Computed values

With r2SCAN meta-GGA, we obtain for Mg6TlGaN (F-43m) a mean density of states in a window of roughly ±0.4 eV centred on EF of 0.374 states/eV per atom, a highest Gamma-point phonon wavenumber of the calculated cell of 467.4 1/cm and an alloy formation enthalpy from the Fm3̄m parent compounds Mg₆Tl₂N and Mg₆Ga₂N of 5.732 meV/atom.

Calculations on CaSr₂InO (P4/mmm) with DFT-LDA yield a mean density of states in a window of roughly ±0.4 eV centred on EF of 0.523 states/eV per atom.

With PBEsol+SOC, we obtain for CrIr₃ (P2/m) (remark: not the ground state) a mean density of states in a window of roughly ±0.4 eV centred on EF of 1.045 states/eV per atom, a highest spin magnetic moment among all atomic sites of 1.267 μB and a maximum absolute local orbital moment of 0.062 μB.

Calculations on Zr₂TiV₃O₂ (Imm2) with HSE06 hybrid DFT yield a mean density of states in a window of roughly ±0.4 eV centred on EF of 0.485 states/eV per atom and a highest Gamma-point phonon wavenumber of the calculated cell of 512.4 1/cm.

With HSE06+D3(BJ), we obtain for Pt₃STe₅ (R3) a mean density of states in a window of roughly ±0.4 eV centred on EF of 0.281 states/eV per atom.

With DFT-LDA, we obtain for ordered Sc₃Al₀.₅Ga₀.₅Si₂ (C2/m) (+0.8% biaxial strain parallel to (001)) a mean density of states in a window of roughly ±0.4 eV centred on EF of 0.586 states/eV per atom.

With r2SCAN+D4, we obtain for ordered In₀.₅Al₁.₅BAs₃ (P3m1) (fixed InAl₃B₂P₆ cell) a mean density of states in a window of roughly ±0.4 eV centred on EF of 0.068 states/eV per atom.

With r2SCAN meta-GGA, we obtain for ordered Ba₀.₂₅Sr₀.₇₅InN (I4mm) a mean density of states in a window of roughly ±0.4 eV centred on EF of 0.185 states/eV per atom, a highest Gamma-point phonon wavenumber of the calculated cell of 602.3 1/cm and an alloy formation enthalpy from the P4/nmm parent compounds SrInN and BaInN of 16.69 meV/atom.

With DFT-LDA, we obtain for YSc₂InP (P4/mmm) a mean density of states in a window of roughly ±0.4 eV centred on EF of 0.472 states/eV per atom.

With DFT (PBEsol), we obtain for C₇Ge₄Si (P3m1) a mean density of states in a window of roughly ±0.4 eV centred on EF of 0.113 states/eV per atom.

Calculations on CuAl2-type AgIn₂ with DFT (PBEsol) yield a mean density of states in a window of roughly ±0.4 eV centred on EF of 0.389 states/eV per atom.

With r2SCAN meta-GGA, we obtain for Ba₃CaFe₂Se₉ (P3m1) (remark: not the ground state) a mean density of states in a window of roughly ±0.4 eV centred on EF of 0.493 states/eV per atom and a highest spin magnetic moment among all atomic sites of 3.472 μB.